Calculated properties

Compound, Functional, Remark, Reaction energy (each species adsorbed separately) [eV]
Ru(0001) surface reaction AlH3(N(CH3)3) → AlH3 + N(CH3)3 (all species adsorbed), optB88-vdW//rev-vdW-DF2, this method puts whole depositions too far uphill, 0.52